Calculated properties

formula, space group, case, functional, remark, result
CrZn8, I4/mmm, -, DFT-r2SCAN, -, net magnetization 0.39 μB/atom
WC-type ZrTe, -, "Sr_Zr defect, on 1 of 18 sublattice sites", DFT-r2SCAN, -, density of states within about 0.4 eV of the Fermi energy 0.398 states/eV per atom
Sr6IrRhC6P4N2, Pm, -, DFT-PBEsol, -, volume 20.5 A^3/atom
SrMg4La5 intermetallic, P4/mmm, "Zr_La defect (8-fold site), on 1 of 20 sublattice sites", SevenNet-l3i5 (machine-learned potential), doubtful: it relaxed to a cell whose proportions differ from the given one's by over 8%, substitutional energy 0.65 eV
magnesium cadmium zinc selenide (MgCdZnSe3), Imm2, "(010) surface plane, 4.2 Å thick film", PET-OMat-S (machine-learned potential), -, surface energy per unit area 0.27 J m-2
ZrTeS4, P2/m, "sheet, 2L", rVV10, doubtful, reciprocal of the direction-averaged inverse hole effective mass 0.189 mₑ
WAgCu intermetallic, I4mm, -, DFT-r2SCAN, -, volume 14.7 A^3/atom
CdO, Fm-3m, -, DFT (LDA), -, density of states within about 0.4 eV of the Fermi energy 0.312 states/eV per atom
Hf4ZrCu, P4/mmm, -, SOGGA, -, density of states within about 0.4 eV of the Fermi energy 1.067 states/eV per atom
2H-MoSe2, P63/mmc, "vanadium atom occupying a molybdenum lattice site, x_V = 25%", LDA+U, -, total magnetic moment per cell 0.975 μB; largest on-site spin moment 1.114 μB
In3GaP2Sb2, R3m, -, r2SCAN+D3(BJ), -, density of states within about 0.4 eV of the Fermi energy 0.031 states/eV per atom
WV3SeTe7, Cm, -, DFT (LDA), -, density of states within about 0.4 eV of the Fermi energy 0.541 states/eV per atom; spin polarisation of the electronic states near the Fermi level -11.58 %; largest on-site spin moment 0.781 μB
ScOBr, -, sheet, DFT-r2SCAN, -, ionisation energy 7.64 eV
yttrium rhodium phosphide (Y2Rh5P2), P4/mmm, "neutral H_i defect, calculated in a cell of 36 atoms", DFT-HSE06, -, density of states within about 0.4 eV of the Fermi energy 0.298 states/eV per atom
Ti2Cr, I4/mmm, "(101) surface, 5.8 Å film", DFT-PBEsol, -, surface energy per unit area 2.46 J m-2
rhodium tungsten oxide (Rh2WO6), P42/mnm, "(001) surface plane, 9.0 Å thick film", rMS-RPBEl, doubtful: it includes the strain energy of another functional's geometry, surface energy per unit area 1.24 J m-2